compound, symmetry, case, theory, remark, energy of formation [eV]
B1 barium selenide, -, "neutral Hᵢ, Se-rich limit, 32-atom supercell", PET-OMat-S (machine-learned potential), -, 1.2
intermetallic Ti₂AgIn, P4mm, "neutral V_Ag, 32-atom host supercell, chemical potentials taken from the elemental phases", PET-MAD-S 1.6 (machine-learned potential), -, 1.0
intermetallic Fe₆CoPt, P4/mmm, "neutral V_Co, 32-atom host supercell, chemical potentials taken from the elemental phases", PET-OMat-S (machine-learned potential), -, 1.8
Li2ClBr, P3m1, "neutral Li interstitial, 36-atom cell, from the pure elements", DFT-r2SCAN, doubtful: it includes the strain energy of another functional's geometry, 2.2
Heusler FeCo₂Si, -, "neutral V_Si, 32-atom host supercell, chemical potentials taken from the elemental phases", DFT-PBEsol, -, 2.6
Mg1 Se1 Te1 Zn1, P3m1, "neutral V_Te, 36-atom host supercell, chemical potentials taken from the elemental phases", DFT-PBE, -, 2.5
hafnium germanate, Cmmm, "neutral Hᵢ, 24-atom host supercell, chemical potentials taken from the elemental phases", MACE-MPA-0+D3(BJ) (machine-learned potential), -, -0.4
AgCu7O4, R-3m, "neutral Cu vacancy (site 3 of 3), 24-atom cell, from the pure elements", PET-OMat-S (machine-learned potential), -, 0.5
Hf1 O8 Si2 Zr1, I-4m2, "neutral V_Si (site 2 of 2), 36-atom host supercell, chemical potentials taken from the elemental phases", MACE-MPA-0 (machine-learned potential), -, 14.4
SnPbSi4Ge6, Pm, "neutral Ge vacancy (site 6 of 6), 24-atom cell, from the pure elements", DFT-r2SCAN, doubtful: it includes the strain energy of another functional's geometry, 2.7
CuAu-ordered InGaSb2, P-4m2, "neutral Ga-on-Sb antisite, 32-atom cell, from the pure elements", WC, doubtful: it includes the strain energy of another functional's geometry, 0.8
Hf1 Se1 Te1, -, "neutral V_Te in a sheet, +2% in-plane biaxial strain, 36-atom supercell, referenced to the pure elements", DFT-PBEsol, -, 2.2
titanium platinum silicide TiPtSi, F-43m, "neutral V_Pt, 24-atom host supercell, chemical potentials taken from the elemental phases", WC, doubtful: it includes the strain energy of another functional's geometry, 3.9
barium silver tin selenide BaAg₂SnSe₄, I222, "neutral Ag_Sn, 32-atom host supercell, chemical potentials taken from the elemental phases", DFT-r2SCAN, doubtful, 2.8
rock-salt magnesium oxide, -, "neutral V_O, O-rich limit, 32-atom supercell", DFT (LDA), doubtful: it includes the strain energy of another functional's geometry, 7.5
gold copper antimonide AuCuSb, Pmm2, "neutral V_Sb (next to 6 Au and 3 Cu), 24-atom host supercell, chemical potentials taken from the elemental phases", DFT-r2SCAN, doubtful: it includes the strain energy of another functional's geometry, 0.3